Computed values

| compound | symmetry | theory | energy of mixing from BaPo and BaTe in the Fm-3m structure [meV/atom] |
|---|---|---|---|
| Ba₂PoTe | P4/mmm | RPA@r2SCAN | 3.083 |